LDA run on AgRu (P63/mmc) finished: volume per atom = 14.5 Å^3/atom